When cubic RuCuGa2 (No. 225) is calculated with r2SCAN meta-GGA, the modulus of rigidity is 28 GPa and the Young's modulus is 79 GPa.

We ran r2SCAN meta-GGA on the tetragonal Sc4NiIr3 (1 1 4) surface (No. 139) (remark: on (114), with the saddle 0.88 eV below the gas) and found that its ΔE‡_diss from H2O(g) (r²SCAN) is 0.00 eV.

When the cubic MnCo7 (1 1 1) surface (No. 225) is calculated with r2SCAN meta-GGA, the O adsorption energy (r2SCAN) is -0.602 eV.

When the orthorhombic Cr5B6 (1 3 1) surface (No. 65) is calculated with PET-MAD, the MLIP molecular adsorption energy of H2O (MLIP-relaxed structures) is -0.78 eV.